Simulation summary

SeEt2 adsorbed on bare Cu(111), coverage 1.14 per nm², intact
functional: r2SCAN+rVV10
adsorption-induced deformation energy of the surface: 0.06 eV
adsorbate deformation energy: 0.07 eV
interaction energy of the deformed adsorbate and surface: -1.39 eV
nonlocal correlation contribution to the adsorption energy (dispersion): -0.51 eV

two-atom system of uncharged Be and B in free space, lowest state identified, atoms colliding head-on, vs. initial relative kinetic energy
functional: scalar-relativistic PBE0
remark: not checked against measurements
classical turning point at 1000 eV: 0.1446 Å
classical turning point at 3000 eV: 0.0666 Å

CO on the silanol-free α-quartz SiO2(0001) surface terminated by Si–O–Si bridges, molecular adsorbate, areal density 0.70 nm⁻²
functional: r2SCAN+rVV10
d_min(C_ads···O_surf), nonbonded: 3.13 Å
largest change in C-O bond length on adsorption: 0.000 Å

gaseous AuCl(PF3), name: chloro(trifluorophosphine)gold
functional: ωB97M-V//ωB97X-D3(BJ)
Cl 3p character of the vertically ionized orbital: 87 %
Au 5d character of the vertically ionized orbital: 9 %
RMS radius of the orbital vacated by vertical ionization: 1.5 Å